| crystal | system | functional | remark | energy of the segregated solute minus that of the solute on a substitutional site in bulk RuAl [eV] |
|---|---|---|---|---|
| RuAl (CsCl prototype), Σ5 (310)[001] symmetric tilt GB, P on Al site | segregation site: most open Al, boundary area per solute atom = 0.84 nm² | r²SCAN | not checked against measurements | 0.29 |